Simulation summary

r²SCAN run on Pd3Ag [I4/mmm] finished: shear modulus G = 50 GPa, Young modulus = 137 GPa
r²SCAN run on cubic WSi [P2_13] finished: shear modulus G = 141 GPa, Young modulus = 356 GPa
r2SCAN (on a learned potential's structures, which DFT didn't relax again where its forces were small, with any size correction from that potential's own relaxations) run on orthorhombic InVO4 finished: lowest energy barrier for long-range migration of interstitial Cu = 1.341 eV
r2SCAN+rVV10 run on tetragonal MgCd4Se5 [I-4] finished: net spin moment = 0.00 μB per atom
r²SCAN run on orthorhombic Ca5Ir [Pnma] finished: net spin moment = 0.00 μB per atom
HSE06 run on MgCdBr4 [I-4] finished: net spin moment = 0.00 μB per atom
r²SCAN run on tetragonal Fe7Ni3 [P4/mmm] finished: compression modulus = 183 GPa
r²SCAN run on rhombohedral BaIrF6 [R-3] (remark: the magnetic order is undecided) finished: net spin moment = 0.12 μB per atom
r2SCAN+rVV10 run on trigonal In2Te3 [P-3m1] finished: energy cost of exfoliation per unit area (ΔE_exf) = 21.5 meV Å⁻²
r²SCAN run on Nd2Hf2O7 pyrochlore finished: V/N = 13.8 Å³/atom
rev-vdW-DF2 run on rhombohedral Bi3Se4 [R-3m] finished: net spin moment = 0.00 μB per atom
LDA run on Nb10C7 [C2/m], (10-1) surface finished: vacuum work function = 4.13 eV
RPBE run on orthorhombic Nb2Pt3 [Immm], (110) face finished: RPBE adsorption energy of H = -0.58 eV, RPBE adsorption energy of S = -2.353 eV, RPBE adsorption energy of H relative to that of S = 1.77 eV
HSE06 run on InGeSe [R-3m] finished: E_form = -0.42 eV atom⁻¹
r²SCAN run on TaW3 [Immm], interstitial Fe (remark: with the framework broken) finished: E_bind (single Fe interstitial) = -6.58 eV
r2SCAN+rVV10 run on orthorhombic Zr4GaC2 [Cmcm], (023) face finished: surface energy γ = 2.19 J m-2